With r2SCAN, we obtain for UIrSi2 (space group Immm, #71) (remark: doubtful) a heat of formation of -0.79 eV/atom.